Within PBEsol on HSE06 geometries, a sulfur–scandium defect pair (SO–ScHf) in monoclinic hafnia [P2_1/c] (0 charge state, spin-1/2, at the O site with 3 Hf neighbors at an average distance of 2.08 Å, near-C1 symmetry) (remark: this charge is never the stable one) is found to have a total spin population on the Hf atoms of 0.03 electrons, a total spin population on the O atoms of 0.46 electrons, a total spin population on the S atoms of 0.49 electrons and a total spin population on the Sc atoms of 0.02 electrons.